Simulation summary

## rhombohedral ordered FeGe₀.₂Si₀.₈ [R3̄m], double counting: fixed, bands: pbesol, kelvin: 600
PBEsol+DMFT at 600 K with a fixed double counting results
magnetic-ion share of the DMFT DOS at the gap edge where that share is smaller (0 if gapless or if a wide band sets the gap): 0.00 %